Simulation summary

- HfO<sub>2</sub>(001) (monoclinic, clean surface), surface O atom (bonded to 2 Hf, and to Hf of the adsorbate; 0.1 Å above the adsorbate-free surface's top heavy atom; one of 2 alike) beside intact adsorbed HfCp(NMe2)3, coverage 0.95 per nm²: HSE06 ΔSCF on r²SCAN+rVV10 geometries (remark: its lab check passed, but had no case like this; the surface is metastable, as it has a lower form; partly dissociated, with a bond stretched by over 18%; a bond of the surface opens) O 1s binding energy (referenced to the vacuum level of the adsorbate-free surface, calibrated to one measured line) 535.12 eV, ΔE<sub>B</sub>(O 1s) relative to the substrate line -0.93 eV
- silanol-terminated SiO<sub>2</sub> (α-cristobalite, (101) face) with 4.9 single ≡Si–OH sites per nm², O atom (in C3H8O3V; bonded to C and V) of the adsorbed product of the step O-VO(OiPr)2* + H2O → O-VO(OH)(OiPr)* + iPrOH (earlier: VO(OiPr)3 binds at O-H and loses OiPr as iPrOH), coverage 0.61 per nm²: HSE06 ΔSCF on r²SCAN+rVV10 geometries (remark: its lab check passed, but had no case like this; the product may have lower forms) O 1s binding energy (referenced to the vacuum level of the adsorbate-free surface, calibrated to one measured line) 537.53 eV, ΔE<sub>B</sub>(O 1s) relative to the substrate line -0.42 eV
- bare amorphous Al2O3, surface O atom (bonded to 2 Al, and to In of the adsorbate; 0.5 Å below the adsorbate-free surface's top heavy atom) beside intact adsorbed InMe3, coverage 0.90 per nm²: r²SCAN ΔSCF on r²SCAN+rVV10 geometries (remark: its lab check passed, but had no case like this; one small patch, and a learned potential made the glass; partly dissociated, with a bond stretched by over 18%; at best metastable, as a reacted form is lower) O 1s binding energy (referenced to the vacuum level of the adsorbate-free surface, calibrated to one measured line) 536.27 eV, ΔE<sub>B</sub>(O 1s) relative to the substrate line -0.61 eV, initial-state part of BE(O 1s) − BE(substrate O 1s) -0.28 eV, final-state contribution to the O 1s core-level shift relative to the substrate peak -0.33 eV